DFT results

CoSi₂(111) (bare, Si-Co-Si termination), surface Si atom (bonded to 3 Co and 3 Si, and to O of the adsorbate; 0.1 Å below the adsorbate-free surface's top heavy atom) beside reacted HCOOH (split into OH (on Si) and CHO (on Co and Si)), coverage 0.91 per nm² / r2SCAN on r2SCAN+rVV10 geometries (remark: other products may be lower) / Bader charge of Si (ground state) 1.13 e / Bader charge of Si (with the core hole, counting its charge) 0.28 e
NiSi (space group Pnma), dissolved Li, rich limits set by the pure elements or spontaneous vacancies, ignoring other compounds / DFT-r2SCAN (remark: this method missed its lab check) / equilibrium activation energy of diffusion by Si vacancies, from its most stable site (Ni-rich) 1.99 eV / equilibrium activation energy of diffusion by Si vacancies, from its most stable site (Si-rich) 2.94 eV